First-principles data

HISS run on single H atom trapped in an O vacancy in amorphous InGaZnO4, cooled at 3 K/ps (remark: a learned potential made the glass; not checked against measurements) finished: σ over sites of the H insertion energy per atom, from H2 gas into the vacancy, empty charge state 0, filled charge state +1, EF = CBM = 0.41 eV, σ over sites of the H insertion energy per atom, from H2 gas into the vacancy, empty charge state +2, filled charge state +1, EF = CBM = 0.69 eV